According to GFN1-xTB (tight binding), rhombohedral Co3PtSi4 in R3, #146 has an elastic stiffness c44 of 58.07 GPa.